We ran PET-OMAD-S (machine-learned potential) on a sheet of Sb4SeS5 (remark: doubtful: the cell and its end members may not have kept one structure) and found that its mixing energy relative to isostructural Sb$_2$S$_3$ and Sb$_2$Se$_3$ sheets is 2.642 meV per atom.
When a 2D sheet of Sb$_4$Se$_5$S is calculated with PBE+D3 (remark: doubtful: the cell and its end members may not have kept one structure), the mixing energy relative to isostructural Sb$_2$S$_3$ and Sb$_2$Se$_3$ sheets is -5.944 meV per atom.